Simulation summary

Q: What does HISS give for amorphous InGaZnO4 (quenching rate = 270 K/ps) with one O atom replaced by Cl (O site originally coordinated by two Ga at 1.90 and 2.04 Å and two In at 2.12 and 2.30 Å) (remark: a learned potential made the glass; not checked against measurements; one site in one model; includes a lasting rearrangement of the glass)?
A: The E_c − ε(−/+) is -0.51 eV.

Task: estimate the HISS result for O-vacancy defect in a-In-Ga-Zn-O of metal composition In:Ga:Zn = 2:1:1 (atomic) (171-atom model no. 6) (remark: a learned potential made the glass; not checked against measurements).
Answer: (+2/0) charge transition level below the conduction band minimum, between the most stable site of each charge state -0.13 eV